First-principles data

Sr-Ni-In compound SrNiIn₄ in Cmcm, no. 63 by DFT-r2SCAN => ρph(300 K) along the best-conducting direction (r2SCAN) 11.04 μΩ cm
ytterbium silver silicide (YbAg₂Si₂) in I4/mmm, no. 139 by DFT-r2SCAN => ρph(300 K) along the best-conducting direction (r2SCAN) 9.18 μΩ cm, maximum-to-minimum directional resistivity ratio from the r²SCAN functional 1.47, electron-phonon resistivity at 77 K in the Ziman approximation 1.74 μΩ cm, temperature coefficient of the phonon-limited resistivity at 300 K in r2SCAN 0.374 % per K, electron transport lifetime τtr at 300 K (Drude model, r2SCAN) 20.8 fs, r2SCAN plasma frequency 4.50 eV
L21 Ni₂TaAl by DFT-r2SCAN => ρph(300 K) along the best-conducting direction (r2SCAN) 63.06 μΩ cm, maximum-to-minimum directional resistivity ratio from the r²SCAN functional 1, electrical resistivity due to phonon scattering at 77 K, calculated with Ziman's formula and the r2SCAN functional 13.44 μΩ cm, temperature coefficient of the phonon-limited resistivity at 300 K in r2SCAN 0.344 % per K, electron transport lifetime τtr at 300 K (Drude model, r2SCAN) 4.4 fs, r2SCAN plasma frequency 4.19 eV
YScSi₂H₂ in Amm2, no. 38 by DFT-r2SCAN => ρph(300 K) along the best-conducting direction (r2SCAN) 13.86 μΩ cm, maximum-to-minimum directional resistivity ratio from the r²SCAN functional 2.41, electrical resistivity due to phonon scattering at 77 K, calculated with Ziman's formula and the r2SCAN functional 2.37 μΩ cm, relative temperature coefficient of the electron-phonon resistivity, d(ln ρ)/dT, at 300 K 0.439 % per K, electron transport lifetime τtr at 300 K (Drude model, r2SCAN) 20.4 fs, r2SCAN plasma frequency 3.37 eV